LC-ωPBE run on Ga DB backed by three N atoms near the interface of SiO2 with the polar faces of GaN, 0.7 Å into the GaN from interface 1, the Ga face, (0001), of GaN against SiO2, total charge 0, reaction: Ga• + H2O → Ga-OH + H (remark: one path at one site in one model; the dangling bond's spin starts on another atom; the released atom ends up bonded, not free; more than one step, with one saddle converged; not checked against measurements) finished: forward barrier = 1.93 eV